First-principles data

Within LDA, Sb_{W} in AlWO4 in C2/m (1 out of 6) (remark: doubtful: it includes the strain energy of another functional's geometry) is found to have a substitution energy E_sub of 2.83 eV.
In_{Ge} in NiCaGe in P4/nmm (1 out of 8) was studied in r2SCAN, where its substitution energy E_sub equals 0.67 eV.
Within PET-OMat-S+D3(BJ) (machine-learned potential), As_{Zn} in ZnAg2SiO4 in Pc (1 out of 4) is found to have a substitution energy E_sub of 2.26 eV.
Within PBEsol, Li_{Ag} in Ag4Au4Pd in I4/mmm (1 out of 12) is found to have a substitution energy E_sub of -0.96 eV.
Ge_{As} in Cu3AsSSe3 in Cm (1 out of 4) was studied in PBEsol, where its substitution energy E_sub equals -0.99 eV.
Within MACE-MPA-0 (machine-learned potential), I_{Te} in Na3TeF in Pm-3m (1 out of 8) is found to have a substitution energy E_sub of 0.19 eV.
Within TM, Bi substituting for Te (site 2 of 2) in WMo2Se2Te4 in P-6m2 (1 in 16) (remark: doubtful: it includes the strain energy of another functional's geometry) is found to have a substitution energy E_sub of 1.33 eV.
Within optB88-vdW, Cu substituting for Pd in BaPdAg2Ga4 in R-3m (1 in 4) (remark: doubtful: it includes the strain energy of another functional's geometry) is found to have a substitution energy E_sub of 1.18 eV.
Cs substituting for Rb (site 3 of 3) in Rb3KZn2Sn2 in Pm (1 in 12) was studied in PET-OMat-S+D3(BJ) (machine-learned potential), where its substitution energy E_sub equals -0.01 eV.
Ta_{Sr} in Ga2Zn2YSr in C2/m (1 out of 4) was studied in BLYP (remark: doubtful: it includes the strain energy of another functional's geometry), where its substitution energy E_sub equals 3.44 eV.
Within r²SCAN+D3(BJ), Na substituting for Si in Ti3C2Si in P63/mmc (1 in 8) is found to have a substitution energy E_sub of 2.94 eV.
Ag_{Bi} in BiZr6Sb in Pm-3 (1 out of 4) was studied in HSE06, where its substitution energy E_sub equals 1.05 eV.
In_{Zn} (site 3 of 4) in ordered Cd0.5Zn0.5S0.875Se0.125 in P3m1 (1 out of 12) was studied in HSE06 (remark: doubtful: it includes the strain energy of another functional's geometry), where its substitution energy E_sub equals 1.56 eV.
Within PBEsol+D3(BJ), Si_{Al} (site 1 of 4) in Al6As5Sb in Pmm2 (1 out of 12) (remark: doubtful: it includes the strain energy of another functional's geometry) is found to have a substitution energy E_sub of 1.50 eV.
Cd_{Ta} in Cu3Au-type Ir3Ta (1 out of 8) was studied in PBEsol (remark: doubtful), where its substitution energy E_sub equals 3.47 eV.
Nb_{Ta} in a sheet of TaHfS3Se (1 out of 6) was studied in r2SCAN, where its substitution energy E_sub equals -0.19 eV.
Ge_{Si} in Co3Si in Fm-3m (1 out of 8) was studied in PBEsol, where its substitution energy E_sub equals 0.86 eV.
Within PBEsol, Ru_{Rh} (site 1 of 3) in Rh4LaSr2Sb3 in C222 (1 out of 12) is found to have a substitution energy E_sub of 0.70 eV.
I_{Se} (next to 1 Ba, 3 Sn and 2 Sr) in ordered Ba0.5Sr0.5SnSe2 in P2/m (1 out of 16) was studied in r2SCAN (remark: doubtful: it includes the strain energy of another functional's geometry), where its substitution energy E_sub equals 0.92 eV.
Y_{Gd} in zircon-type gadolinium orthovanadate (1 out of 6) was studied in HSE06, where its substitution energy E_sub equals -0.29 eV.
Within r2SCAN, Ta_{Ir} (13-fold site) in Ir3Si in I4/mcm (1 out of 24) is found to have a substitution energy E_sub of -1.19 eV.
Sc_{Ti} in Al2RuTi in F-43m (1 out of 16) was studied in r2SCAN, where its substitution energy E_sub equals 0.54 eV.
Bi_{Te} in ordered GaTe0.25Se0.75 in Pmn21 (1 out of 4) was studied in rVV10 (remark: doubtful), where its substitution energy E_sub equals 1.25 eV.
O_{N} in Hf2GeN in P63/mmc (1 out of 8) was studied in r2SCAN, where its substitution energy E_sub equals -0.57 eV.
Within PBEsol, Cl_{N} in NiLaN in P42/mmc (1 out of 8) is found to have a substitution energy E_sub of 1.38 eV.
Within r²SCAN+rVV10, Au_{Cu} in a sheet of CrCu2S4 (1 out of 8) is found to have a substitution energy E_sub of 1.24 eV.
Hf_{Mo} in beta-molybdenum diboride in R-3m (1 out of 8) was studied in r²SCAN+SOC (remark: doubtful: it includes the strain energy of another functional's geometry), where its substitution energy E_sub equals -0.83 eV.
Within r²SCAN+rVV10, Fe_{In} (site 1 of 2) in bixbyite diindium trioxide in Ia-3 (1 out of 16) is found to have a substitution energy E_sub of 1.01 eV.
Mn_{Ni} (site 1 of 2) in Ni4BaO8 in R-3m (1 out of 8) was studied in HSE06 (remark: doubtful: it includes the strain energy of another functional's geometry), where its substitution energy E_sub equals -4.00 eV.
Within r2SCAN, Ga_{Cd} (site 2 of 2) in HgCd2Se3 in R3 (1 out of 8) (remark: doubtful) is found to have a substitution energy E_sub of 0.76 eV.
Hf_{W} (next to 11 Pd and 1 W) in Pd13W3 in Amm2 (1 out of 6) was studied in r²SCAN+D3(BJ), where its substitution energy E_sub equals -2.89 eV.
Si_{C} (next to 3 Ti and 3 Zr) in VTi2Zr2C5 in R-3m (1 out of 20) was studied in r2SCAN, where its substitution energy E_sub equals 3.24 eV.